1. CH3CH* → CH2CH* + H* on Mo(321): harmonic transition-state theory on RPBE//rev-vdW-DF2 log10 of the forward rate constant in s⁻¹ (200 °C) 13.0, log10 of the forward rate constant in s⁻¹ (300 °C) 13.1, log10 of the forward rate constant in s⁻¹ (400 °C) 13.1, log10 of the backward rate constant in s⁻¹ (300 °C, per site at unit coverages) 7.2
2. CH2* → CH* + H* on Ru(0001): harmonic transition-state theory on RPBE//rev-vdW-DF2 log10 of the forward rate constant in s⁻¹ (200 °C) 12.8, log10 of the forward rate constant in s⁻¹ (300 °C) 12.9, log10 of the forward rate constant in s⁻¹ (400 °C) 12.9, log10 of the backward rate constant in s⁻¹ (300 °C, per site at unit coverages) 7.7